Simulation summary

Calculations on MoCl2(a) → MoCl(a) + Cl(a) on the Mo(110) surface with a preadsorbed iodine density of 6.2 atoms/nm² (surface cell area 1.12 nm²) with harmonic transition-state theory on optB88-vdW//rev-vdW-DF2 (remark: the same calculation in rev-vdW-DF2 missed its lab check on clean surfaces' barriers) yield a log10 of the forward rate constant in s⁻¹ at 200 °C of 7.9, a log10 of the forward rate constant in s⁻¹ at 300 °C of 8.7, a log10 of the forward rate constant in s⁻¹ at 400 °C of 9.2 and a log10 of the reverse reaction rate per site in s⁻¹ at unit coverages and 300 °C of 3.8. Calculations on acac loss from adsorbed AlH2(acac), giving AlH2* + acac*, on Ru(0001) (acac: acetylacetonate) with harmonic transition-state theory on rev-vdW-DF2 (remark: this method missed its lab check on barriers) yield a log10 of the forward rate constant in s⁻¹ at 200 °C of -5.0, a log10 of the forward rate constant in s⁻¹ at 300 °C of -2.0, a log10 of the forward rate constant in s⁻¹ at 400 °C of 0.1, a log10 of the reverse reaction rate per site in s⁻¹ at unit coverages and 300 °C of 7.7 and a reactive sticking coefficient at 300 °C (log10) of 0.0. With harmonic transition-state theory on rev-vdW-DF2, we obtain for the reaction Rh(acac)(cod)* → Rh(CH3C(O)CHC(CH2)O)(cod)* + H* on Rh(111) precovered with 3.8 NH per nm² (1.57 nm² cell, acac: acetylacetonate, cod: 1,5-cyclooctadiene) (remark: this method missed its lab check on clean surfaces' barriers; the barrier may be too high, as the path starts above the reactants' lowest state; may be too fast, as any rise to the separated fragments isn't counted) a log10 of the forward rate constant in s⁻¹ at 200 °C of 6.4, a log10 of the forward rate constant in s⁻¹ at 300 °C of 7.6 and a log10 of the forward rate constant in s⁻¹ at 400 °C of 8.4. Calculations on the reaction SiHOH* → OH* + SiH* on Ru/Si-terminated CsCl-type RuSi(110) with harmonic transition-state theory on r2SCAN+rVV10//rev-vdW-DF2 (remark: the same calculation in rev-vdW-DF2 missed its lab check on barriers) yield a log10 of the forward rate constant in s⁻¹ at 200 °C of -2.3, a log10 of the forward rate constant in s⁻¹ at 300 °C of 0.2, a log10 of the forward rate constant in s⁻¹ at 400 °C of 2.0 and a log10 of the reverse reaction rate per site in s⁻¹ at unit coverages and 300 °C of 8.6. With harmonic transition-state theory on RPBE//rev-vdW-DF2, we obtain for IrF2(ads) → IrF(ads) + F(ads) on the Ir(111) surface a log10 of the forward rate constant in s⁻¹ at 200 °C of 9.9, a log10 of the forward rate constant in s⁻¹ at 300 °C of 10.3, a log10 of the forward rate constant in s⁻¹ at 400 °C of 10.6 and a log10 of the reverse reaction rate per site in s⁻¹ at unit coverages and 300 °C of 8.3.